Calculated properties

diamond (C), complex formed by H at an interstitial site and Al on a lattice site, net magnetization 0 μB (q = 0), 1 μB (q = -1) / r²SCAN (remark: the pair isn't bound at some charges; one vibration describes it poorly; such barriers missed their lab check, and real ones can be far lower) / classical capture barrier from the configuration-coordinate curves (electron capture at charge 0): 1.48 eV
oxygen-vacancy–hydrogen complex near the interface of an amorphous ZrO₂ film on amorphous SiO₂, within non-crystalline ZrO₂, 0.3 Å from interface no. 1 / HSE (remark: one site in one model; includes a wider rearrangement of the stack; its depth differs with its charge; not checked against measurements) / binding energy (positive if bound) relative to a free H atom (charge -1 before and after): 3.23 eV / binding energy (positive if bound) relative to a free H atom (Fermi level at the CBM of amorphous ZrO2): 2.93 eV
Mn incorporated on the Si sublattice where Si-terminated CoSi₂(111) meets N-terminated WC-type TaN(0001) in a coincidence lattice, Si-site substitutional solute 3.6 Å off the interface plane, 1 solute per 0.86 nm², 7:12 surface-cell ratio, 10.9° in-plane rotation, TaN under -2.2% and -2.2% strain / r²SCAN (remark: not checked against measurements; an idealized interface, with no sites tried inside the TaN; a lower structure may exist; the clean interface may be only metastable) / segregation energy from a substitutional site in bulk CoSi2 (negative if bound): -0.37 eV
monoclinic YAl₃N₄ (space group Cm, No. 8), Li incorporated on the Y sublattice, chemically ordered alloy / DD-RSH-CAM (remark: a charge may not be stable; not converged with the cell's size) / transition level above valence band (0/-1): 2.33 eV / transition level below conduction band (0/-1): 1.93 eV
bare Cu(111) surface, band of the antisymmetric Ru-C stretch of CH bonded to two C and Ru (2 modes per cell) at the reacting site after the step RuCp2 → Ru(C5H5)* + C5H5*, slab model with a cell area of 0.9 nm² / r2SCAN+rVV10 (remark: not checked against measurements; the product may have lower forms) / infrared intensity (per cell, field normal to the surface): 0.0 km/mol
single interstitial Au atom in a-Ir₄₅Ta₅₅, inserted into the largest voids, then relaxed, average over sites / r²SCAN (remark: this method missed its lab check; a learned potential made the glass; single hops understate the barrier to diffusion) / barrier of the easiest single hop: 1.75 eV
m-HfO₂, complex formed by Ti incorporated on the Hf sublattice and Sn incorporated on the Hf sublattice, charge -1, spin 1/2, about C1 symmetry, nucleus: Sn with 6 O at 2.02 to 2.20 Å, part of the defect, 3.18 Å from the atom with the most spin / r2SCAN on HSE06 geometries (remark: the isotropic part lacks core polarization) / isotropic ¹¹⁹Sn hyperfine coupling a: -644 MHz / axial ¹¹⁹Sn hyperfine coupling b (A∥ = a + 2b): -1.08 MHz
reaction AlH(CH3)2* → Al(CH3)2* + H* on Al-terminated γ-TiAl(110) precovered with 17.5 F per nm², periodic surface cell of 1.37 square nanometres / RPBE//rev-vdW-DF2 (remark: the surface itself rearranges; an adsorbed state may be short-lived; it may split as it lands; the layer has a lower arrangement that the search missed; the barrier may be too high, as the path starts above the reactants' lowest state; the layer rearranges into a higher form than its reference, and a lower one may exist; the search may have missed a lower arrangement of the layer; may include a further rebuilding of the surface) / activation barrier from the adsorbed reactant: 1.63 eV
hydrogen transfer from cyclo[CH₂CH₂CH₂CH₂CH₂CH₂]* to the mixed Mo–Si-terminated tetragonal MoSi₂(110) surface, giving cyclo[CH₂CH₂CH₂CH₂CH₂CH]* + H* / r2SCAN+rVV10//rev-vdW-DF2 (remark: not checked against measurements) / reaction energy (each species adsorbed separately): 0.52 eV
C dangling bond (backed by three Si, a C adatom over a second-layer C) with added F near the interface of SiO2 on the polar faces of 4H-SiC (model 2), 0.4 Å into the amorphous SiO₂ from interface 1, the Si face (0001) of 4H-SiC against SiO₂ / HSE (remark: one site in one model) / net spin moment (charge state 0): 0.00 μB / length of the F atom's shortest bond, to C (charge state 0): 1.329 Å / intrinsic atomic orbital (IAO) charge of the F atom (charge state 0): -0.25 e
a-In-Zn-O (cation ratio In:Zn = 2:1), In atom (neighbours O at 2.12, 2.20, 2.22, 2.26 and 2.44 Å; H at 1.81 Å; nearest metal Zn at 3.19 Å; 1.8 Å from the defect) at interstitial H (charge -1; as H on metal; nearest metals In at 1.8 Å, Zn at 2.2 Å, Zn at 2.5 Å, In at 2.7 Å and In at 3.0 Å) / HSE06 ΔSCF on r2SCAN geometries (remark: not checked against measurements; a learned potential made the glass; usually not the lowest form at this charge; includes a lasting rearrangement of the glass; without the cell's charged background, about 0.2 eV higher per unit of positive charge) / core-level In 3d binding-energy shift (relative to its element's mean in the defect-free film): -0.26 eV
amorphous HfO₂ on an amorphous InGaZn₄O₇ substrate, Hf atom (bonded to 7 O at 2.00 to 2.31 Å; 2.4 Å from the defect's centre; 1.4 Å into the amorphous HfO2 from the interface) at an O vacancy with added 2 H (charge +4; 0.5 Å into the amorphous InGaZn4O7 from the interface) in a stack / r2SCAN ΔSCF on HSE06 geometries (remark: atoms' shifts narrowly missed their lab check; one small model of the interface; includes a wider rearrangement of the stack; an unsure alignment; atoms move off their sites; the passivant doesn't stay bonded at the defect; the defect has rebonded away from its first site; the frozen core made Hf's shifts 21% too large in test molecules) / core-level Hf 4f binding-energy shift (relative to the same atom without the defect): 0.62 eV
AuAl2 (space group Fm-3m), Ge migration by the vacancy mechanism, on Al's site, paired with a vacancy of Al / PBEsol on r2SCAN geometries (remark: not checked against measurements; activation energies built on it missed their lab check) / migration barrier (in all three dimensions): 0.99 eV / top of the highest hop in which the guest moves (above the lowest guest-vacancy pair): 0.99 eV
clean Cu₂O(111) surface, N atom (in C8H21N2Si; bonded to H, C and Si, and to Cu of the surface) of reacted SiH2(NHtBu)2 (split into C8H21N2Si (on Cu and O) and OH (with O from the slab, with no bond to the surface)), coverage 0.81 × 10¹⁴ cm⁻² / HSE06 ΔSCF on r2SCAN+rVV10 geometries (remark: its lab check passed, but had no case like this; another termination may be more stable; the surface is metastable, as it has a lower form; includes a rearrangement of the slab; other products may be lower) / core-level N 1s binding energy (from the vacuum level of the adsorbate-free surface, calibrated to one measured line): 404.66 eV
a free-standing (110) film of 6 cation layers cut from rutile (P42/mnm) TiO2, 2×1 cell, bare, doped with 1 Mg for Ti and 1 O vacancy per 38 Å² cell, dopants in the second cation layer / LDA on r2SCAN+rVV10 geometries (remark: the same calculation in r2SCAN+rVV10 missed its lab check) / segregation energy from the film's middle (negative if favorable): 0.182 eV per Mg
F-43m BP with [Se_P] = 2.7×10²¹ cm⁻³ (6.25% of P sites), regularly spaced neutral dopants, constrained to the pristine r2SCAN cell, no SO coupling / r²SCAN (remark: the same calculation in HSE06 missed its lab check) / optical effective mass (undoped host with as many electrons in rigid bands): 0.443 m_e / unscreened plasma energy (undoped host with as many electrons in rigid bands): 2.89 eV
MgO, complex formed by Sc incorporated on the Mg sublattice and B incorporated on the Mg sublattice, charge 0, atom: Sc with 6 O at 2.02 to 2.48 Å, part of the defect / PBEsol ΔSCF on r2SCAN geometries (remark: such values missed their lab check, which had only other elements; less sure, as charge may have moved towards the hole) / core-level Sc 2p binding-energy shift (relative to Sc on Mg's site at charge +1): -1.86 eV
Se-doped β-Ga₂O₃ (C2/m, 4.17% of Ga sites substituted, 1.6×10²¹ cm⁻³), ordered array of neutral impurities, 4 nearest-neighbor O, pure host's r2SCAN lattice, local symmetry C_s, spin-orbit coupling neglected / TASK on r2SCAN geometries (remark: not checked against measurements; another form is close in energy, and other methods may prefer it) / shift of the valence band edge on doping (aligned at the host's cores): 0.008 eV / spectral weight kept by the valence band edge: 90 % / share of the valence band edge on Se: 0.2 % / spin splitting of the valence band edge (minority minus majority): 0.018 eV / shift of the conduction band edge on doping (aligned at the host's cores): 0.252 eV / spectral weight kept by the conduction band edge: 86 %
a Si vacancy near the interface of SiO2 on relaxed Si0.75Ge0.25(001), 3.8 Å into the Si0.75Ge0.25 from interface 1, at a site bonded to 1 Ge + 3 Si / HISS (remark: one site in one model; shallow levels aren't counted; includes a wider rearrangement of the stack; the defect moves or rebonds away from this site) / stable charge across the gap of Si0.75Ge0.25: 0.00 e
low-cristobalite SiO₂(101) (single-silanol coverage: 4.9 nm⁻²), band of the antisymmetric C-H stretch of CH2 bonded to two C (mixed with the antisymmetric C-H stretch of CH3 bonded to C; antisymmetric C-H stretch of CH2 bonded to C and Si; one mode per cell) at the reacting site after the step O-H* + Si(nPr)(OMe)3 → O-Si(nPr)(OMe)2* + MeOH, slab model with a cell area of 1.6 nm² / r2SCAN+rVV10 (remark: not checked against measurements; the product may have lower forms) / infrared intensity (per cell, field normal to the surface): 2.2 km/mol
the aqueous cleavage of the Si-Si bond of SiH(NH2)2-SiH3 (a cluster model of silicon-rich nitride) by water, 3 further explicit waters, in pure water, associative path / DLPNO-CCSD(T)/CBS//B3LYP-D4 plus ωB97M-V/SMD solvation (remark: this method missed its lab check; the change with temperature is unreliable) / log10 of the Eyring rate per bond in s⁻¹ (80 °C, in pure water): -1.1 / log10 of the Eyring rate per bond in s⁻¹ (160 °C, in pure water): 0.0
AlN(101̄0) slab with a single H adsorbed on every top-layer N and a single NH₂ on every top-layer Al, band of the scissor of NH2 bonded to Al and Hf (one mode per cell) at the reacting site after the step N-H* + N-Hf(NH2)3* → (N)2Hf(NH2)2* + NH3 (earlier: HfCl4 binds at N-H and loses Cl as HCl, then NH3 replaces the grafted group's Cl with NH2, releasing HCl (three times)), slab model with a cell area of 0.9 nm² / r2SCAN+rVV10 (remark: the product may have lower forms) / harmonic wavenumber: 1477 cm-1 / harmonic wavenumber with D in place of H: 1085 cm-1
diamond-cubic Ge (space group Fd-3m), N on Ge's site next to a vacancy of Ge, at the measured lattice, charge 0, spin 1/2, about Cs symmetry, nucleus: Ge with 4 Ge at 2.44 to 2.48 Å, 5.86 Å from the atom with the most spin, mean of 2 alike / HSE (remark: probably depends on the cell's size; sensitive to the k-mesh) / net spin on the atom (in its Voronoi cell): 0.038 electrons / net s spin on the atom (in its PAW sphere): 0.004 electrons / net p spin on the atom (in its PAW sphere): 0.021 electrons
entrance complex for the Ir(CO)₃ + CH₃Cl abstraction channel of the gas-phase IrCl(CO)₃ + CH₃ reaction, doublet state / r2SCAN-D4//ωB97X-D3(BJ) (remark: not checked against measurements; strong spin-orbit coupling is left out) / enthalpy at 298 K relative to the separated reactants: -80.5 kJ/mol